## 4H-SiC, Ir_Si, 4H polytype, charge 0, spin 1/2, on the hexagonal site of Si, about Cs symmetry, nucleus: C with 4 Si at 1.87 to 1.88 Å, 4.79 Å from the atom with the most spin
HSE06 hybrid DFT results
smallest-magnitude principal value of the ¹³C hyperfine tensor: 9.56 MHz
intermediate-magnitude principal value of the ¹³C hyperfine tensor: 9.63 MHz
largest-magnitude principal component of the carbon-13 HFC tensor: 13.3 MHz
core-polarization contribution to the ¹³C isotropic hyperfine coupling constant: -0.98 MHz

## C (space group Fd3̄m, #227), nearest-neighbor B_C–N_C pair, charge -1, spin 1/2, about Cs symmetry, nucleus: C with 4 C at 1.53 to 1.55 Å, 2.36 Å from the atom with the most spin
HSE06 hybrid DFT results
smallest-magnitude principal value of the ¹³C hyperfine tensor: 29.9 MHz
intermediate-magnitude principal value of the ¹³C hyperfine tensor: 30.2 MHz
largest-magnitude principal component of the carbon-13 HFC tensor: 37.1 MHz
core-polarization contribution to the ¹³C isotropic hyperfine coupling constant: -1.52 MHz